aqueous [Ce(C2O4)2(H2O)4]⁻, dodecahedral, doublet, ligand bound by 4 carboxyl O; ligand, in any protonation state: oxalate
functional: B3LYP-D4/C-PCM with no outer waters
d_min(Ce–O_carboxyl): 2.441 Å
max r(Ce–O) for bound carboxyl O: 2.475 Å
shortest Ce–Ow bond distance: 2.638 Å
longest Ce–O(H2O) bond: 2.650 Å